With hybrid DFT (HSE06), we obtain for the (010) surface of Zr2NiS4 in Cm (5.5 Å film) a VBM depth below vacuum of 5.1 eV.

Calculations on the (0 1 0) surface plane of MgBe₂S₃ (magnesium beryllium sulfide) in Cc (16.4 Å slab) with DFT (PBEsol) yield a VBM depth below vacuum of 6.1 eV.

Calculations on the (11-20) surface plane of HfTeH₂ in R3m (10.6 Å slab) with sX-LDA yield a VBM depth below vacuum of 5.3 eV.

Calculations on the (0 1 0) surface plane of Ag₂PdF₄ (silver palladium fluoride) in P2₁/c (13.1 Å slab) with DFT (LDA) yield a VBM depth below vacuum of 6.2 eV.

With GAM, we obtain for the (11-20) surface plane of ZnReF₆ (zinc rhenium fluoride) in R-3 (12.9 Å slab) a VBM depth below vacuum of 6.1 eV.

With hybrid DFT (HSE06), we obtain for the (0 1 0) surface plane of GeSi₂O₆ in C2/c (11.1 Å slab) a VBM depth below vacuum of 7.6 eV.

Calculations on a 2D slab of FeC₆Sn₂N₆ in P-3 (thickness of 2 layers) with TM yield a VBM depth below vacuum of 5.3 eV.

Calculations on the (0 1 0) surface plane of ordered Ga₁.₅Al₀.₅NAs in Cm (3.5 Å slab) with DFT (r2SCAN) yield a VBM depth below vacuum of 5.6 eV.

Calculations on the (11-20) surface of Cd2HgSSe2 in P3m1 (10.6 Å film) with HISS yield a VBM depth below vacuum of 6.4 eV.

With DFT (PBEsol), we obtain for a 2D slab of ordered MoSe₁.₅Te₀.₅ (remark: doubtful) a VBM depth below vacuum of 5.4 eV.

With hybrid DFT (HSE06), we obtain for the (1 0 0) surface plane of Al₃GaBAs₅ in Imm2 (7.7 Å slab) a VBM depth below vacuum of 5.4 eV.

Calculations on a sheet of CaSn2S5 in Pmmn (3 layers) with N12 yield a VBM depth below vacuum of 6.2 eV.

With DFT (PBEsol), we obtain for the (0 0 1) surface plane of ordered Mg₀.₅Hg₀.₅O in C2/c (5.3 Å slab) a VBM depth below vacuum of 5.9 eV.

With rVV10, we obtain for a 2D slab of Tl₂ZrBr₆ (thallium zirconium bromide) in R-3 (thickness of 2 layers) a VBM depth below vacuum of 6.7 eV.

With r2SCAN+D3(BJ), we obtain for a sheet of ScSbSe2Te in Cm (1 layer) (remark: doubtful) a VBM depth below vacuum of 5.2 eV.

Calculations on a 2D slab of HfZr₂S₆ (hafnium zirconium sulfide) in P-31m (thickness of 3 layers) with HSE06+D3 yield a VBM depth below vacuum of 7.0 eV.

With DFT (PBEsol), we obtain for the (11-20) surface plane of NaMgCuF₆ (sodium magnesium copper fluoride) in P312 (10.3 Å slab) a VBM depth below vacuum of 8.2 eV.

Calculations on the (1 0 0) surface plane of CaAl₂Se₄ (calcium aluminum selenide) in I422 (3.7 Å slab) with HISS yield a VBM depth below vacuum of 6.9 eV.

With r2SCAN+D3(BJ), we obtain for a 2D slab of SnHf₂S₅Se in Cm (thickness of 2 layers) (remark: doubtful) a VBM depth below vacuum of 6.6 eV.

With r2SCAN+rVV10, we obtain for the (10-10) surface plane of Sr₂CdO₃ (strontium cadmium oxide) in P-3m1 (12.3 Å slab) a VBM depth below vacuum of 4.0 eV.

With DFT (LDA), we obtain for the (001) surface of Tl2ZnF4 in I4/mmm (20.7 Å film) a VBM depth below vacuum of 6.2 eV.

With DFT (r2SCAN), we obtain for sulfur substituting for tellurium in a sheet of Zr₃Se₄Te₂ (dopant: S, 25%) a VBM depth below vacuum of 5.5 eV.

Calculations on the (0 1 0) surface plane of Mg₂ZrO₄ (magnesium zirconium oxide) in C2/m (5.0 Å slab) with DFT (PBEsol) yield a VBM depth below vacuum of 3.8 eV.

Calculations on the (10-10) surface plane of ordered Sc₀.₅Ga₀.₅N in R-3m (4.5 Å slab) with hybrid DFT (HSE06) yield a VBM depth below vacuum of 3.3 eV.